First-principles data

scalar-relativistic r2SCAN gives the Ne + Na system (two neutral atoms in free space) (lowest electronic state obtained, classical binary collision, repulsive part of the potential only, energy in the centre-of-mass frame) (remark: not checked against measurements) a momentum-transfer cross section at 100 eV of 2.26 Å², a momentum-transfer cross section at 300 eV of 1.05 Å², a momentum-transfer cross section at 1000 eV of 0.438 Å² and a momentum-transfer cross section at 3000 eV of 0.172 Å². r2SCAN+rVV10 predicts that an isolated slab with 5 metal-atom layers built from bulk P21/c HfO$_{2}$ in the ($\bar{1}$11) orientation (surface substitution 3 O → 2 N, coverage 1 per 44 Å² on each side) (remark: not checked against measurements) has a surface stress f$_{xx}$ (x along the 6.69 Å cell edge, tensile > 0) of 2.51 N/m, a surface stress σ$_{s}$ perpendicular to the 6.69 Å cell vector (negative if compressive) of 5.04 N/m and a magnitude of the surface shear stress along the 6.69 Å cell edge of 0.37 N/m. PBEsol on HSE06 geometries predicts that As on Zn's site in wurtzite ZnO (P63mc) (charge +2, spin 1/2, about C3v symmetry, nucleus: Zn with 4 O at 1.94 to 2.16 Å, 3.35 Å from the atom with the most spin, mean of 3 alike) (remark: this charge is never the stable one; the isotropic part lacks core polarization) has an isotropic hyperfine coupling constant of ⁶⁷Zn of 3.60 MHz and a Zn-67 anisotropic HFCC A$_{dip}$ (A∥ = A$_{iso}$ + 2A_dip) of 0.30 MHz. DLPNO-CCSD(T)/CBS//B3LYP-D4 plus ωB97M-V/SMD solvation gives Si–O bond cleavage in Si(OH)F$_{2}$-OSiH$_{3}$ (a cluster model of SiO$_{2}$) by F⁻ in aqueous solution (no further explicit waters, etchant at 1 mol/L, associative path) (remark: this method missed its lab check; with so few waters the separated reactants lie too high, so the etchant seems too reactive) a Gibbs free energy barrier at 25 °C (largest rise from the reactants or any preceding minimum) of 91.3 kJ/mol and a lg(k/s⁻¹) per bond from Eyring theory at 25 °C and c(etchant) = 1 mol/L of -3.2.